Computed values

orthorhombic intermetallic MnFeCo₄Ni₄ (Pmm2) | HISS (remark: doubtful: the cell isn't fully relaxed) | theoretical band gap 0.00 eV
orthorhombic intermetallic Ir₅RhAl₆(010) slab (Cmmm), 6.3 Å film | GGA-PBEsol | theoretical band gap 0.00 eV